{"formula": "lanthanum nickel gallium arsenide LaNi2GaAs", "sg": "No. 129", "xc": "r2SCAN meta-GGA", "interband ε2 at 3 eV": 10, "interband ε2 at 5 eV": 8.6}
{"formula": "lithium vanadium ruthenium silicide LiVRuSi", "sg": "No. 216", "xc": "r2SCAN meta-GGA", "electron density-of-states effective mass [m_0]": 1.2, "conduction band effective density of states Nc at 300 K [per cm³]": 3.3e+19, "ΔE to next CB [eV]": 0.94, "hole mass [m_0]": 0.76, "hole density-of-states effective mass [m_0]": 3.2, "effective density of states in the valence band at 300 K [per cm³]": 1.4e+20}